Compound	Space group	Method	Remark	Computed band gap [eV]
ScAu$_2$O$_4$	C2/c, #15	HSE06	-	1.77
Pd$_2$SbTe$_2$	P6$_3$/mmc, #194	HSE06	-	0.00
PaAgTlTe$_3$	Cmcm, #63	HSE06	-	1.89
ThTe	Pm-3m	HSE06	-	0.00
C10H13NO5Rh	P-1	HSE06	-	3.75
Cu$_3$Ir$_2$Ti$_4$	P$\bar{3}$m1, #164	r2SCAN	-	0.00
DyNdLi$_2$O$_2$Se$_2$	P4mm, #99	HSE06	4f levels left out	3.50
ScSbTe	Pnma, #62	HSE06	-	0.27